DFT results

Crystal	Symmetry	Method	Result
O5 Sn2 W1	P21/c	r2SCAN+rVV10	5s orbital population per Sn atom (occupied states) 1.6; band center ε_5s − E_VBM of occupied Sn states -3.75 eV; 5p orbital population per Sn atom (occupied states) 1.1; band center ε_5p − E_VBM of occupied Sn states -3.05 eV; 5d orbital population per W atom (occupied states) 3.1; band center ε_5d − E_VBM of occupied W states -5.16 eV
Al3 Ca2 Pt4 Sn1	P-4m2	r2SCAN meta-GGA	5d orbital population per Pt atom (occupied states) 9.2; Pt 5d-band center vs. EF (occupied states) -3.80 eV; 3p orbital population per Al atom (occupied states) 2.3; Al 3p-band center vs. EF (occupied states) -3.51 eV; 5s orbital population per Sn atom (occupied states) 1.4; Sn 5s-band center vs. EF (occupied states) -8.09 eV
As4 Ca3 Ni2 Rh2	P-3m1	r2SCAN meta-GGA	4p orbital population per As atom (occupied states) 4.1; As 4p-band center vs. EF (occupied states) -3.58 eV
Ga1 Ni1 Pd1 Pt1	F-43m	r2SCAN meta-GGA	3d orbital population per Ni atom (occupied states) 8.9; Ni 3d-band center vs. EF (occupied states) -1.37 eV; 4d orbital population per Pd atom (occupied states) 9.3; Pd 4d-band center vs. EF (occupied states) -3.47 eV; 5d orbital population per Pt atom (occupied states) 9.0; Pt 5d-band center vs. EF (occupied states) -3.78 eV
Ag2 Rh1 S6 V2	P-1	r2SCAN meta-GGA	3p orbital population per S atom (occupied states) 4.6; band center ε_3p − E_VBM of occupied S states -3.40 eV
C8H8BrNO	P-1	r2SCAN+rVV10	2p orbital population per C atom (occupied states) 2.8; band center ε_2p − E_VBM of occupied C states -4.79 eV; 1s orbital population per H atom (occupied states) 0.6; band center ε_1s − E_VBM of occupied H states -5.53 eV; 2p orbital population per O atom (occupied states) 4.5; band center ε_2p − E_VBM of occupied O states -4.51 eV
Ag4Cl6F	C2	r2SCAN+rVV10	4d orbital population per Ag atom (occupied states) 9.6; Ag 4d-band center vs. EF (occupied states) -3.14 eV; 3p orbital population per Cl atom (occupied states) 5.5; Cl 3p-band center vs. EF (occupied states) -2.81 eV; 2p orbital population per F atom (occupied states) 5.7; F 2p-band center vs. EF (occupied states) -4.01 eV
HfNbAg2Ge4	P4mm	r2SCAN meta-GGA	4s orbital population per Ge atom (occupied states) 1.4; Ge 4s-band center vs. EF (occupied states) -8.95 eV; 4p orbital population per Ge atom (occupied states) 2.8; Ge 4p-band center vs. EF (occupied states) -3.53 eV
Cl6 Dy1 K1 V1	P-31c	r2SCAN+U+rVV10	3p orbital population per K atom (occupied states) 6.0; band center ε_3p − E_VBM of occupied K states -13.11 eV; 5d orbital population per Dy atom (occupied states) 1.6; 3d orbital population per V atom (occupied states) 3.6; band center ε_3d − E_VBM of occupied V states -0.82 eV; 3p orbital population per Cl atom (occupied states) 5.5
B4 Ba2 Ir3 Rh2	Fmmm	r2SCAN meta-GGA	5p orbital population per Ba atom (occupied states) 5.9; Ba 5p-band center vs. EF (occupied states) -12.89 eV; 4d orbital population per Rh atom (occupied states) 8.3; Rh 4d-band center vs. EF (occupied states) -2.66 eV; 5d orbital population per Ir atom (occupied states) 7.9; Ir 5d-band center vs. EF (occupied states) -3.15 eV
Ag4 Ir1 Y5	P4/mmm	r2SCAN meta-GGA	4d orbital population per Y atom (occupied states) 2.1; Y 4d-band center vs. EF (occupied states) -2.10 eV; 5d orbital population per Ir atom (occupied states) 8.1; Ir 5d-band center vs. EF (occupied states) -2.46 eV; 4d orbital population per Ag atom (occupied states) 9.7; Ag 4d-band center vs. EF (occupied states) -5.26 eV
Ce1 K2 Se4 Sr1	P2/m	r2SCAN+rVV10	3p orbital population per K atom (occupied states) 6.0; band center ε_3p − E_VBM of occupied K states -12.96 eV; 5d orbital population per Ce atom (occupied states) 2.1; 4f orbital population per Ce atom (occupied states) 1.0; band center ε_4f − E_VBM of occupied Ce states -0.66 eV; 4p orbital population per Se atom (occupied states) 4.9